* Mg3Si6As8 (R-3m, No. 166): LAK ΔHf -0.18 eV per atom
* KSrSiTe3 (C2/m, No. 12), (001) face: r²SCAN ionization energy 3.25 eV
* PdAlO4 (I41md, No. 109): r²SCAN largest atom-resolved magnetic moment 0.20 μ_B, magnetization 0.20 T, unsigned degree of spin polarisation at EF 100 %, lowest energy among non-FM spin configurations, referenced to FM 45 meV per magnetic atom
* Zr2GeSiSbTe (Pmm2, No. 25): r²SCAN volume 21.1 Å^3/atom